Calculated properties

Q: What does r²SCAN+rVV10 give for Ag2CoGe2Te5 in Pmma?
A: The average volume per atom is 25 Å^3/atom.

Q: What does r²SCAN+rVV10 give for Sn₂In₂S₅ in Cmc2₁?
A: The average volume per atom is 23 Å^3/atom.

Task: estimate the r²SCAN+rVV10 result for SnAlInO₄ in Pnma.
Answer: average volume per atom 14 Å^3/atom

Q: What does DFT (r2SCAN) give for AuMnSi₂ in P2₁/m?
A: The average volume per atom is 15 Å^3/atom.

Q: What does DFT (r2SCAN) give for Fe₃Mn₃Ti₃ZrSi₂ in P3m1?
A: The average volume per atom is 14 Å^3/atom.

Task: estimate the r²SCAN+rVV10 result for In₂GeSe₂ in P3m1.
Answer: average volume per atom 28 Å^3/atom

Q: What does DFT (r2SCAN) give for ThCeO₄ in P4/mmm?
A: The average volume per atom is 14 Å^3/atom.

Task: estimate the r²SCAN+rVV10 result for SnGe₂Sb in P6₃/mmc.
Answer: average volume per atom 24 Å^3/atom